TiCpCl adsorbed on Si/Ti-terminated Ti5Si3(0001) by rev-vdW-DF2 (remark: the program warned about an electronic state) => longest C-C bond length in the adsorbate 1.54 Å, d(Ti–Cl) in the adsorbate 2.47 Å